Simulation summary

Calculations on the (101) surface of Ca9In4 [#87] (14.7 Å film) with LDA (remark: doubtful: it includes the strain energy of another functional's geometry) yield a surface energy σ of 0.7 J/m².
With HSE06, we obtain for the (111) surface of Y6Al2C [Fm-3m] (11.1 Å film) (remark: doubtful: it includes the strain energy of another functional's geometry) a surface energy σ of 1.0 J/m².
With LDA, we obtain for the (100) surface of Zn6S5Te [#5] (11.6 Å film) (remark: doubtful: it includes the strain energy of another functional's geometry) a surface energy σ of 0.6 J/m².
With PBEsol, we obtain for the (10-10) surface of Mg3La3Ir2Au [#189] (6.5 Å film) a surface energy σ of 1.1 J/m².
With PBEsol, we obtain for the (11-20) surface of SrIn2N2 [#194] (7.0 Å film) a surface energy σ of 1.1 J/m².
Calculations on the (110) surface of LaRhGe [#109] (6.1 Å film) with rev-vdW-DF2 (remark: doubtful: it includes the strain energy of another functional's geometry) yield a surface energy σ of 1.2 J/m².
With HSE06, we obtain for the (100) surface of InGa3Al2P6 [C2] (17.6 Å film) a surface energy σ of 0.9 J/m².
Calculations on the (010) surface of ScGaN2 [Cm] (8.4 Å film) with SG4 (remark: doubtful: it includes the strain energy of another functional's geometry) yield a surface energy σ of 1.4 J/m².
Calculations on the (110) surface of ScNi [#221] (17.7 Å film) with r2SCAN yield a surface energy σ of 1.4 J/m².
With r2SCAN, we obtain for the (010) surface of SrMg5Pd2 [#71] (8.2 Å film) a surface energy σ of 0.8 J/m².
Calculations on the (111) surface of Pd6Zn2B [#225] (9.1 Å film) with WC (remark: doubtful: it includes the strain energy of another functional's geometry) yield a surface energy σ of 1.6 J/m².
With HSE06, we obtain for the (010) surface of La2ZnSi [#11] (4.1 Å film) (remark: doubtful: it includes the strain energy of another functional's geometry) a surface energy σ of 0.9 J/m².
With MACE-MPA-0 (machine-learned potential), we obtain for the (11-20) surface of Ti2Ta2Ru3Cu [#160] (8.7 Å film) a surface energy σ of 1.9 J/m².
With HSE06, we obtain for the (100) surface of TaRuCo2 [I4/mmm] (9.2 Å film) (remark: doubtful: it includes the strain energy of another functional's geometry) a surface energy σ of 3.3 J/m².
Calculations on the (010) surface of Ca2Pt2GaSn3 [#8] (6.6 Å film) with PET-MAD-S 1.6 (machine-learned potential) yield a surface energy σ of 1.0 J/m².
In experiments on Ag (Fm-3m), the mean surface energy is 1.14 J/m² (crystal-vapour). Calculations on the (10-11) surface of hcp Ag (4.4 Å film) with r2SCAN yield a surface energy σ of 1.0 J/m².